| crystal | system | theory | remark | Si 2p3/2 core-level shift with respect to Si bound to 4 Cl atoms in gaseous SiCl4 [eV] | initial-state Si 2p3/2 chemical shift referenced to Si bonded to 4 Cl atoms in the free SiCl4 molecule [eV] | Si 2p3/2 BE shift due to final-state effects, referenced to Si with 4 bonded Cl neighbors in SiCl4 vapor [eV] |
|---|---|---|---|---|---|---|
| NH2- and NH-covered beta-phase Si3N4(0001) (6.0 and 6.0 per nm², respectively) | Si atom (bonded to 4 Cl, and to N of the surface) of intact adsorbed SiCl4, θ = 0.67 nm⁻² | r²SCAN ΔSCF on r²SCAN+rVV10 geometries | not checked against measurements | -2.86 | -1.60 | -1.26 |